First-principles data

[DFT (r2SCAN)] As₄Cu₄La₃O₂ in I4/mmm, #139: spectral width of the indefinite-permittivity range = 0.14 eV, average interband contribution to Im(ε) in the 800–2500 nm range = 10
[DFT (r2SCAN)] ordered Mg₂.₅Zn₀.₅Au₂ in P4/mmm, #123: G-modulus = 34.0 GPa, modulus of elasticity in tension = 89.9 GPa, Poisson's ratio = 0.32, ρ = 9.27 g cm⁻³, bulk modulus of elasticity = 84.0 GPa, universal elastic anisotropy index = 2.4
[DFT (r2SCAN)] Cs₂F₆RhTl in Fm-3m, #225: V/N = 19.6 Å³ per atom
[DFT (r2SCAN)] ordered BaMg₀.₅Zn₁.₅Ag₂ in P-4m2, #115: ε2^inter(3 eV) = 3.8, ε2^inter(5 eV) = 3.3